{"formula": "IrO2 (iridium oxide)", "sg": "P4_2/mnm, no. 136", "case": "rutile-type structure, in shear on (110) along [001], other stresses relaxed", "xc": "DFT-r2SCAN", "remark": "past the first instability in r2SCAN", "strain normal to the plane (at 31.5% shear strain) [%]": 3.1, "strain normal to the plane (at 33.9% shear strain) [%]": 4.1, "strain normal to the plane (at 35% shear strain) [%]": 4.7, "strain normal to the plane (at 36.8% shear strain) [%]": 5.8, "strain normal to the plane (at 38.5% shear strain) [%]": 28.4}
{"formula": "WC (tungsten carbide)", "sg": "P-6m2, no. 187", "case": "WC-type structure, in biaxial tension in (10-10), equal strains in the plane, free along its normal", "xc": "DFT-r2SCAN", "strain normal to the plane (at 0.8% biaxial strain) [%]": -0.4, "strain normal to the plane (at 2% biaxial strain) [%]": -1.1, "strain normal to the plane (at 4% biaxial strain) [%]": -2.0, "strain normal to the plane (at 6% biaxial strain) [%]": -2.9, "strain normal to the plane (at 8% biaxial strain) [%]": -3.8, "strain normal to the plane (at 10% biaxial strain) [%]": -4.5}